SbTeO in No. 139
functional: MACE-MPA-0 (machine-learned potential)
remark: doubtful: it relaxed to a cell whose proportions differ from the given one's by over 8%
elastic stiffness constant C11: 64.13 GPa
elastic stiffness constant C12: 65.78 GPa
elastic stiffness constant C13: 57.80 GPa
elastic stiffness constant C33: 86.82 GPa
elastic stiffness constant C44: 0.80 GPa

Cu3P in Pm-3m
functional: DFT (r2SCAN)
remark: doubtful: the cell is unstable against strain in DFT
elastic stiffness constant C11: 185.9 GPa
elastic stiffness constant C12: 11.26 GPa
elastic stiffness constant C44: -4.42 GPa

Mg4Ag4Bi3Sb in I4mm
functional: PET-OMAD-S (machine-learned potential)
elastic stiffness constant C11: 65.20 GPa
elastic stiffness constant C12: 44.40 GPa
elastic stiffness constant C13: 48.01 GPa
elastic stiffness constant C33: 81.33 GPa
elastic stiffness constant C44: -24.82 GPa

Cu3ScP2 in No. 164, lattice parameters set to YCu3P2 values
functional: PET-OMat-S (machine-learned potential)
elastic stiffness constant C11: 161.4 GPa
elastic stiffness constant C12: 90.53 GPa
elastic stiffness constant C13: 46.88 GPa
elastic stiffness constant C33: 87.64 GPa
elastic stiffness constant C44: 15.94 GPa

Mn2CuPb in F-43m
functional: PET-OMat-S (machine-learned potential)
elastic stiffness constant C11: 24.80 GPa
elastic stiffness constant C12: 39.04 GPa
elastic stiffness constant C44: 30.99 GPa

AuNiP in P4/nmm
functional: DFT (r2SCAN)
remark: doubtful: the cell is unstable against strain in DFT
elastic stiffness constant C11: 146.5 GPa
elastic stiffness constant C12: 114.4 GPa
elastic stiffness constant C13: 124.2 GPa
elastic stiffness constant C33: 221.8 GPa
elastic stiffness constant C44: -35.63 GPa

TiZnSn in P63/mmc
functional: DFT-PBEsol
remark: doubtful: the cell is unstable against strain in DFT
elastic stiffness constant C11: 104.7 GPa
elastic stiffness constant C12: 127.9 GPa
elastic stiffness constant C13: 74.12 GPa
elastic stiffness constant C33: 173.2 GPa
elastic stiffness constant C44: 65.78 GPa

Ga2Hf6Ge in No. 123
functional: MACE-MPA-0 (machine-learned potential)
elastic stiffness constant C11: 194.8 GPa
elastic stiffness constant C12: 35.00 GPa
elastic stiffness constant C13: 66.62 GPa
elastic stiffness constant C33: 152.7 GPa
elastic stiffness constant C44: 5.65 GPa

Bi2Sn2Ca in No. 194
functional: DFT (r2SCAN)
remark: doubtful: the cell is unstable against strain in DFT
elastic stiffness constant C11: 48.71 GPa
elastic stiffness constant C12: 20.38 GPa
elastic stiffness constant C13: 16.79 GPa
elastic stiffness constant C33: 25.75 GPa
elastic stiffness constant C44: -10.52 GPa

PdCl2 in No. 205
functional: DFT-PBEsol
remark: doubtful: the cell is unstable against strain in DFT
elastic stiffness constant C11: 66.06 GPa
elastic stiffness constant C12: 97.21 GPa
elastic stiffness constant C44: 15.43 GPa
G_VRH: 8.24 GPa
Young's modulus (Voigt–Reuss–Hill average): 23.97 GPa
Poisson's ratio (Voigt–Reuss–Hill average): 0.454

CH4N2O in P4/nmm
functional: DFT (LDA)
elastic stiffness constant C11: 56.62 GPa
elastic stiffness constant C12: 15.90 GPa
elastic stiffness constant C13: 24.84 GPa
elastic stiffness constant C33: 76.08 GPa
elastic stiffness constant C44: -0.27 GPa

CuCo4Ti3 in No. 166
functional: EAM (force field)
elastic stiffness constant C11: 217.9 GPa
elastic stiffness constant C12: 101.5 GPa
elastic stiffness constant C13: 71.37 GPa
elastic stiffness constant C33: 253.3 GPa
elastic stiffness constant C44: 22.71 GPa

AgBiTe2 in R3m
functional: PET-MAD-S 1.6 (machine-learned potential)
elastic stiffness constant C11: 24.69 GPa
elastic stiffness constant C12: 41.14 GPa
elastic stiffness constant C13: 19.12 GPa
elastic stiffness constant C33: 38.99 GPa
elastic stiffness constant C44: -13.30 GPa

Co4PdSi5 in P4/m
functional: SevenNet-l3i5 (machine-learned potential)
elastic stiffness constant C11: 255.4 GPa
elastic stiffness constant C12: 225.3 GPa
elastic stiffness constant C13: 140.8 GPa
elastic stiffness constant C33: 360.9 GPa
elastic stiffness constant C44: -18.66 GPa

AlCu3Ni in No. 107
functional: EAM (force field)
remark: doubtful: it relaxed to a cell whose proportions differ from the given one's by over 8%
elastic stiffness constant C11: 107.7 GPa
elastic stiffness constant C12: 114.0 GPa
elastic stiffness constant C13: 106.9 GPa
elastic stiffness constant C33: 122.1 GPa
elastic stiffness constant C44: 66.83 GPa

Cu5Ni4Ti in No. 123
functional: PET-OMat-S (machine-learned potential)
elastic stiffness constant C11: 143.9 GPa
elastic stiffness constant C12: 176.2 GPa
elastic stiffness constant C13: 155.9 GPa
elastic stiffness constant C33: 171.8 GPa
elastic stiffness constant C44: 106.3 GPa

ZnTiH6 in Fm-3m
functional: DFT-PBEsol
remark: doubtful: the cell is unstable against strain in DFT
elastic stiffness constant C11: 118.1 GPa
elastic stiffness constant C12: 18.05 GPa
elastic stiffness constant C44: -11.66 GPa

TaLi5Zn4 in P4/mmm
functional: MACE-MPA-0 (machine-learned potential)
elastic stiffness constant C11: 88.80 GPa
elastic stiffness constant C12: 28.36 GPa
elastic stiffness constant C13: 29.71 GPa
elastic stiffness constant C33: 42.53 GPa
elastic stiffness constant C44: 33.56 GPa

Pb3BeS4 in No. 215
functional: PET-MAD-S 1.6 (machine-learned potential)
remark: doubtful: the cell is unstable against strain in DFT
elastic stiffness constant C11: 54.84 GPa
elastic stiffness constant C12: 42.20 GPa
elastic stiffness constant C44: -28.25 GPa

InNb2Hf in No. 123
functional: DFT-PBEsol
remark: doubtful: the cell is unstable against strain in DFT
elastic stiffness constant C11: 154.8 GPa
elastic stiffness constant C12: 197.0 GPa
elastic stiffness constant C13: 100.5 GPa
elastic stiffness constant C33: 226.1 GPa
elastic stiffness constant C44: 67.13 GPa

ZnBa2O3 in No. 164
functional: DFT-PBEsol
remark: doubtful: the cell is unstable against strain in DFT
elastic stiffness constant C11: 48.48 GPa
elastic stiffness constant C12: 151.9 GPa
elastic stiffness constant C13: 69.51 GPa
elastic stiffness constant C33: 162.7 GPa
elastic stiffness constant C44: 32.10 GPa

HfCdN2 in No. 156, lattice parameters set to ZnHfN2 values
functional: DFT (r2SCAN)
elastic stiffness constant C11: 461.1 GPa
elastic stiffness constant C12: 204.0 GPa
elastic stiffness constant C13: 231.4 GPa
elastic stiffness constant C33: 490.7 GPa
elastic stiffness constant C44: -97.42 GPa

Li8Si in I4/mmm
functional: PET-OMAD-S (machine-learned potential)
elastic stiffness constant C11: 38.51 GPa
elastic stiffness constant C12: 8.11 GPa
elastic stiffness constant C13: 5.52 GPa
elastic stiffness constant C33: 52.93 GPa
elastic stiffness constant C44: 11.84 GPa

RbIF in No. 139, lattice parameters set to CsIF values
functional: PET-MAD-S 1.6 (machine-learned potential)
elastic stiffness constant C11: 16.39 GPa
elastic stiffness constant C12: -0.91 GPa
elastic stiffness constant C13: 7.41 GPa
elastic stiffness constant C33: 49.39 GPa
elastic stiffness constant C44: 0.15 GPa